PBEsol+DMFT run on NbS (space group P-6m2), -2% biaxial strain in the (10-10) plane finished: max. long-lived d moment (PM state) = 0.137 μB, max. d-shell μ_inst = 1.714 μB, QP mass enhancement = 1.112
PBEsol+DMFT run on ZnCo₂Cr (space group Fm3̄m, no. 225) finished: max. long-lived d moment (PM state) = 1.904 μB, max. d-shell μ_inst = 2.672 μB, QP mass enhancement = 2.842
PBEsol+DMFT run on ZnRhMg (space group Imma, no. 74), on the lattice of MgAgZn finished: max. long-lived d moment (PM state) = 0.147 μB, max. d-shell μ_inst = 1.055 μB, QP mass enhancement = 1.202
PBEsol+DMFT run on InAgPdCo (space group Pmmm, no. 47), +1.5% shear strain between [001] and [010] finished: max. long-lived d moment (PM state) = 1.642 μB, max. d-shell μ_inst = 1.859 μB, QP mass enhancement = 7.551
PBEsol+DMFT run on CoCu₃ (space group Pmmm, no. 47) finished: max. long-lived d moment (PM state) = 1.110 μB, max. d-shell μ_inst = 1.642 μB, QP mass enhancement = 3.049
PBEsol+DMFT run on CuCo₃Ca₂ (space group R3̄m, no. 166) finished: max. long-lived d moment (PM state) = 0.843 μB, max. d-shell μ_inst = 1.551 μB, QP mass enhancement = 2.958
PBEsol+DMFT run on CoPdCaP₂ (space group F222, no. 22) finished: max. long-lived d moment (PM state) = 0.666 μB, max. d-shell μ_inst = 1.484 μB, QP mass enhancement = 1.964
PBEsol+DMFT run on Al₃RhS₆ (space group R3̄, no. 148) finished: max. long-lived d moment (PM state) = 0.010 μB, max. d-shell μ_inst = 1.153 μB
PBEsol+DMFT run on VMn2Al (space group Fm-3m) finished: max. long-lived d moment (PM state) = 1.503 μB, max. d-shell μ_inst = 2.498 μB, QP mass enhancement = 2.925
PBEsol+DMFT run on SnMnRb₂S₄ (space group I4̄2m, no. 121) finished: max. long-lived d moment (PM state) = 4.802 μB, max. d-shell μ_inst = 4.823 μB
PBEsol+DMFT run on ZnNiSi (space group P4₂/mmc, no. 131) finished: max. long-lived d moment (PM state) = 0.028 μB, max. d-shell μ_inst = 0.928 μB, QP mass enhancement = 1.094
PBEsol+DMFT run on AlFeLa₂O₆ (space group I4/m, no. 87), +3% biaxial strain in the (001) plane (remark: not the ground state) finished: max. long-lived d moment (PM state) = 4.690 μB, max. d-shell μ_inst = 4.718 μB